Relaxed structures from a DFT study of SiBr2 adsorbed on Mo/Si-terminated tetragonal MoSi2(110)

They can include metastable forms and reference structures, such as a clean host or a free molecule. Learned potentials proposed many of the starting structures, and made any amorphous part.

A slab (Br2Mo28Si57), relaxed in rev-vdW-DF2 with the first 42 atoms held:
87
Lattice="12.0174 0 0 -6.0044 10.4182 0 0 0 22.5" pbc="T T F"
Si 10.746 0.245 6
Mo 8.155 0.744 6
Si 5.564 1.243 6
Si 3.021 1.733 6
Mo 0.43 2.232 6
Si 9.857 2.732 6
Si 7.314 3.222 6
Mo 4.723 3.721 6
Si 2.132 4.22 6
Si -0.411 4.71 6
Mo -3.002 5.209 6
Si 6.424 5.708 6
Si 3.881 6.198 6
Mo 1.29 6.697 6
Si -1.301 7.197 6
Si -3.844 7.686 6
Mo 5.583 8.186 6
Si 2.992 8.685 6
Si 0.449 9.175 6
Mo -2.142 9.674 6
Si -4.733 10.173 6
Mo 0 0 8.274
Si 9.426 0.499 8.274
Si 6.884 0.989 8.274
Mo 4.293 1.488 8.274
Si 1.702 1.988 8.274
Si -0.841 2.477 8.274
Mo 8.585 2.977 8.274
Si 5.994 3.476 8.274
Si 3.451 3.966 8.274
Mo 0.86 4.465 8.274
Si -1.731 4.964 8.274
Si 7.744 5.454 8.274
Mo 5.153 5.953 8.274
Si 2.562 6.452 8.274
Si 0.019 6.942 8.274
Mo -2.572 7.441 8.274
Si 6.854 7.941 8.274
Si 4.312 8.431 8.274
Mo 1.721 8.93 8.274
Si -0.871 9.429 8.274
Si -3.413 9.919 8.274
Mo 8.163 0.755 10.522
Mo 0.431 2.23 10.51
Mo 9.012 5.192 10.52
Mo 1.288 6.695 10.51
Mo 5.584 8.192 10.502
Mo -2.141 9.681 10.517
Si 10.747 0.241 10.559
Si 5.563 1.238 10.585
Si 3.016 1.733 10.597
Si 9.871 2.727 10.574
Si 7.33 3.217 10.564
Mo 4.72 3.708 10.591
Si 2.121 4.22 10.557
Si -0.423 4.714 10.553
Si 6.425 5.716 10.579
Si 3.881 6.204 10.586
Si -1.301 7.199 10.555
Si -3.849 7.688 10.555
Si 2.995 8.68 10.559
Si 0.446 9.174 10.563
Si -4.726 10.173 10.564
Mo 0.82 4.469 12.701
Mo 5.168 5.993 12.749
Mo -2.572 7.45 12.696
Mo 1.72 8.933 12.708
Mo 6.01 10.407 12.708
Si 9.418 0.459 12.802
Si 6.916 0.942 12.805
Mo 4.301 1.484 12.815
Si 1.644 1.989 12.844
Si -0.8 2.469 12.811
Mo 8.607 2.962 12.812
Si 6.095 3.464 12.818
Si -1.75 5.001 12.812
Si 7.776 5.502 12.816
Si 2.521 6.466 12.831
Si 0.029 6.941 12.813
Si 6.838 7.955 12.806
Si 4.33 8.431 12.805
Si -0.899 9.413 12.811
Si -3.393 9.9 12.812
Si 3.316 4.017 12.875
Si 4.737 3.743 14.682
Br 8.398 2.964 15.364
Br 4.317 1.424 15.496

A slab (Br2Mo28Si57), relaxed in rev-vdW-DF2 with the first 42 atoms held:
87
Lattice="12.0174 0 0 -6.0044 10.4182 0 0 0 22.5" pbc="T T F"
Si 10.746 0.245 6
Mo 8.155 0.744 6
Si 5.564 1.243 6
Si 3.021 1.733 6
Mo 0.43 2.232 6
Si 9.857 2.732 6
Si 7.314 3.222 6
Mo 4.723 3.721 6
Si 2.132 4.22 6
Si -0.411 4.71 6
Mo -3.002 5.209 6
Si 6.424 5.708 6
Si 3.881 6.198 6
Mo 1.29 6.697 6
Si -1.301 7.197 6
Si -3.844 7.686 6
Mo 5.583 8.186 6
Si 2.992 8.685 6
Si 0.449 9.175 6
Mo -2.142 9.674 6
Si -4.733 10.173 6
Mo 0 0 8.274
Si 9.426 0.499 8.274
Si 6.884 0.989 8.274
Mo 4.293 1.488 8.274
Si 1.702 1.988 8.274
Si -0.841 2.477 8.274
Mo 8.585 2.977 8.274
Si 5.994 3.476 8.274
Si 3.451 3.966 8.274
Mo 0.86 4.465 8.274
Si -1.731 4.964 8.274
Si 7.744 5.454 8.274
Mo 5.153 5.953 8.274
Si 2.562 6.452 8.274
Si 0.019 6.942 8.274
Mo -2.572 7.441 8.274
Si 6.854 7.941 8.274
Si 4.312 8.431 8.274
Mo 1.721 8.93 8.274
Si -0.871 9.429 8.274
Si -3.413 9.919 8.274
Si 10.739 0.241 10.55
Mo 8.155 0.752 10.502
Mo 0.43 2.224 10.502
Si 9.863 2.735 10.55
Mo 4.724 3.719 10.511
Mo -3.002 5.212 10.509
Mo 5.583 8.182 10.509
Mo -2.143 9.675 10.511
Si 5.565 1.243 10.559
Si 3.02 1.733 10.559
Si 7.312 3.226 10.556
Si 2.131 4.215 10.589
Si -0.413 4.707 10.591
Si 6.43 5.706 10.562
Si 3.881 6.197 10.577
Mo 1.29 6.697 10.612
Si -1.301 7.197 10.577
Si -3.85 7.688 10.562
Si 2.994 8.687 10.591
Si 0.449 9.179 10.589
Si -4.731 10.168 10.556
Mo 4.292 1.488 12.714
Mo 8.589 2.981 12.698
Mo 5.175 5.942 12.715
Mo -2.595 7.451 12.715
Mo 6.009 10.412 12.698
Si 9.423 0.548 12.784
Si 6.903 1.044 12.782
Si 1.682 1.931 12.782
Si -0.838 2.427 12.784
Si 5.977 3.475 12.811
Si 3.485 3.958 12.811
Mo 0.843 4.369 12.788
Si -1.768 4.971 12.814
Si 7.769 5.46 12.82
Si 6.829 7.934 12.82
Si 4.349 8.422 12.814
Mo 1.738 9.024 12.788
Si -0.905 9.436 12.811
Si -3.397 9.918 12.811
Si 2.635 6.434 12.977
Si -0.055 6.959 12.976
Si 1.29 6.697 14.909
Br 0.799 4.155 15.4
Br 1.783 9.238 15.4

A slab (Br2Mo28Si57), relaxed in rev-vdW-DF2 with the first 42 atoms held:
87
Lattice="12.0174 0 0 -6.0044 10.4182 0 0 0 22.5" pbc="T T F"
Si 10.746 0.245 6
Mo 8.155 0.744 6
Si 5.564 1.243 6
Si 3.021 1.733 6
Mo 0.43 2.232 6
Si 9.857 2.732 6
Si 7.314 3.222 6
Mo 4.723 3.721 6
Si 2.132 4.22 6
Si -0.411 4.71 6
Mo -3.002 5.209 6
Si 6.424 5.708 6
Si 3.881 6.198 6
Mo 1.29 6.697 6
Si -1.301 7.197 6
Si -3.844 7.686 6
Mo 5.583 8.186 6
Si 2.992 8.685 6
Si 0.449 9.175 6
Mo -2.142 9.674 6
Si -4.733 10.173 6
Mo 0 0 8.274
Si 9.426 0.499 8.274
Si 6.884 0.989 8.274
Mo 4.293 1.488 8.274
Si 1.702 1.988 8.274
Si -0.841 2.477 8.274
Mo 8.585 2.977 8.274
Si 5.994 3.476 8.274
Si 3.451 3.966 8.274
Mo 0.86 4.465 8.274
Si -1.731 4.964 8.274
Si 7.744 5.454 8.274
Mo 5.153 5.953 8.274
Si 2.562 6.452 8.274
Si 0.019 6.942 8.274
Mo -2.572 7.441 8.274
Si 6.854 7.941 8.274
Si 4.312 8.431 8.274
Mo 1.721 8.93 8.274
Si -0.871 9.429 8.274
Si -3.413 9.919 8.274
Mo 8.146 0.738 10.52
Mo 0.432 2.238 10.501
Mo 4.723 3.711 10.5
Mo -2.996 5.207 10.509
Mo 1.291 6.706 10.519
Si -1.285 7.192 10.549
Si -3.823 7.681 10.538
Si 2.967 8.69 10.543
Mo -2.145 9.682 10.51
Si 10.752 0.253 10.593
Si 5.563 1.249 10.562
Si 3.014 1.735 10.563
Si 9.861 2.73 10.559
Si 7.311 3.227 10.559
Si 2.138 4.218 10.558
Si -0.411 4.705 10.56
Si 6.423 5.702 10.603
Si 3.885 6.19 10.598
Mo 5.584 8.185 10.595
Si 0.428 9.182 10.566
Si -4.734 10.18 10.601
Mo 4.295 1.514 12.71
Mo 8.587 2.973 12.705
Mo 0.864 4.447 12.701
Mo -2.52 7.433 12.693
Si 9.388 0.546 12.826
Si 6.894 1.032 12.801
Si 1.673 1.969 12.803
Si -0.817 2.459 12.807
Si 5.979 3.506 12.808
Si 3.477 3.981 12.802
Si -1.739 4.96 12.818
Si 7.802 5.443 12.84
Mo 5.145 5.951 12.79
Si 2.514 6.421 12.837
Si 0.05 6.899 12.818
Si 7.055 7.926 12.816
Si 4.139 8.494 12.793
Mo 1.678 8.942 12.785
Si -0.918 9.446 12.81
Mo 6.006 10.412 12.784
Si -3.353 9.925 12.865
Si 5.567 8.084 14.514
Br 1.888 8.934 15.351
Br 5.835 8.179 16.73

A slab (Br2Mo28Si57), relaxed in rev-vdW-DF2 with the first 42 atoms held:
87
Lattice="12.0174 0 0 -6.0044 10.4182 0 0 0 22.5" pbc="T T F"
Si 10.746 0.245 6
Mo 8.155 0.744 6
Si 5.564 1.243 6
Si 3.021 1.733 6
Mo 0.43 2.232 6
Si 9.857 2.732 6
Si 7.314 3.222 6
Mo 4.723 3.721 6
Si 2.132 4.22 6
Si -0.411 4.71 6
Mo -3.002 5.209 6
Si 6.424 5.708 6
Si 3.881 6.198 6
Mo 1.29 6.697 6
Si -1.301 7.197 6
Si -3.844 7.686 6
Mo 5.583 8.186 6
Si 2.992 8.685 6
Si 0.449 9.175 6
Mo -2.142 9.674 6
Si -4.733 10.173 6
Mo 0 0 8.274
Si 9.426 0.499 8.274
Si 6.884 0.989 8.274
Mo 4.293 1.488 8.274
Si 1.702 1.988 8.274
Si -0.841 2.477 8.274
Mo 8.585 2.977 8.274
Si 5.994 3.476 8.274
Si 3.451 3.966 8.274
Mo 0.86 4.465 8.274
Si -1.731 4.964 8.274
Si 7.744 5.454 8.274
Mo 5.153 5.953 8.274
Si 2.562 6.452 8.274
Si 0.019 6.942 8.274
Mo -2.572 7.441 8.274
Si 6.854 7.941 8.274
Si 4.312 8.431 8.274
Mo 1.721 8.93 8.274
Si -0.871 9.429 8.274
Si -3.413 9.919 8.274
Mo 8.156 0.749 10.515
Mo 0.433 2.231 10.511
Mo 4.724 3.735 10.518
Mo 1.287 6.696 10.512
Mo 5.576 8.172 10.521
Mo -2.142 9.68 10.503
Si 10.742 0.248 10.561
Si 5.569 1.242 10.557
Si 3.021 1.729 10.558
Si 9.862 2.729 10.594
Si 7.313 3.219 10.586
Si 2.142 4.214 10.554
Si -0.402 4.705 10.56
Mo 9.013 5.196 10.589
Si 6.409 5.711 10.565
Si 3.867 6.203 10.575
Si -1.297 7.201 10.589
Si -3.84 7.693 10.575
Si 2.99 8.686 10.557
Si 0.442 9.175 10.56
Si -4.729 10.172 10.562
Mo 4.299 1.486 12.701
Mo 0.898 4.443 12.704
Mo -2.57 7.484 12.747
Mo 1.724 8.944 12.704
Mo 6.007 10.408 12.708
Si 9.401 0.488 12.811
Si 6.903 0.966 12.807
Si 1.692 1.977 12.813
Si -0.788 2.466 12.827
Mo 8.576 2.975 12.812
Si 5.946 3.442 12.808
Si 3.471 3.933 12.813
Si 7.653 5.491 12.826
Mo 5.129 5.955 12.813
Si 2.518 6.457 12.81
Si 6.847 7.989 12.805
Si 4.319 8.466 12.802
Si -0.891 9.44 12.802
Si -3.39 9.927 12.808
Si -1.588 4.964 12.883
Si 0.065 6.944 12.851
Si -3.001 5.232 14.696
Br 5.328 5.919 15.363
Br 8.513 2.899 15.485

A slab (Br2Mo28Si57), relaxed in rev-vdW-DF2 with the first 42 atoms held:
87
Lattice="12.0174 0 0 -6.0044 10.4182 0 0 0 22.5" pbc="T T F"
Si 10.746 0.245 6
Mo 8.155 0.744 6
Si 5.564 1.243 6
Si 3.021 1.733 6
Mo 0.43 2.232 6
Si 9.857 2.732 6
Si 7.314 3.222 6
Mo 4.723 3.721 6
Si 2.132 4.22 6
Si -0.411 4.71 6
Mo -3.002 5.209 6
Si 6.424 5.708 6
Si 3.881 6.198 6
Mo 1.29 6.697 6
Si -1.301 7.197 6
Si -3.844 7.686 6
Mo 5.583 8.186 6
Si 2.992 8.685 6
Si 0.449 9.175 6
Mo -2.142 9.674 6
Si -4.733 10.173 6
Mo 0 0 8.274
Si 9.426 0.499 8.274
Si 6.884 0.989 8.274
Mo 4.293 1.488 8.274
Si 1.702 1.988 8.274
Si -0.841 2.477 8.274
Mo 8.585 2.977 8.274
Si 5.994 3.476 8.274
Si 3.451 3.966 8.274
Mo 0.86 4.465 8.274
Si -1.731 4.964 8.274
Si 7.744 5.454 8.274
Mo 5.153 5.953 8.274
Si 2.562 6.452 8.274
Si 0.019 6.942 8.274
Mo -2.572 7.441 8.274
Si 6.854 7.941 8.274
Si 4.312 8.431 8.274
Mo 1.721 8.93 8.274
Si -0.871 9.429 8.274
Si -3.413 9.919 8.274
Mo 8.153 0.746 10.539
Mo 0.427 2.224 10.527
Si 7.312 3.228 10.547
Mo 4.724 3.722 10.51
Mo -2.999 5.224 10.503
Mo 1.291 6.697 10.518
Mo -2.142 9.671 10.505
Si 10.731 0.247 10.617
Si 5.569 1.237 10.565
Si 3.015 1.728 10.556
Si 9.86 2.742 10.566
Si 2.13 4.213 10.553
Si -0.412 4.713 10.562
Si 6.429 5.698 10.567
Si 3.878 6.183 10.577
Si -1.292 7.198 10.565
Si -3.84 7.693 10.554
Mo 5.581 8.18 10.55
Si 2.991 8.69 10.587
Si 0.446 9.174 10.575
Si -4.741 10.174 10.579
Mo 4.286 1.476 12.701
Mo 8.564 3.037 12.7
Mo 0.868 4.459 12.705
Mo -2.57 7.462 12.71
Mo 1.731 8.906 12.745
Mo 0.002 0.01 12.825
Si 1.686 1.994 12.818
Si -0.835 2.536 12.833
Si 5.973 3.4 12.782
Si 3.466 3.921 12.787
Si -1.754 4.987 12.821
Si 7.78 5.48 12.782
Mo 5.174 5.898 12.818
Si 2.511 6.427 12.818
Si 0.048 6.941 12.835
Si 6.891 7.952 12.794
Si 4.31 8.275 12.821
Si -0.882 9.422 12.808
Si -3.389 9.937 12.803
Si 9.366 0.664 12.915
Si 6.884 1.006 12.867
Si 3.934 9.647 14.627
Br 5.175 6.064 15.36
Br 0.273 0.071 15.493
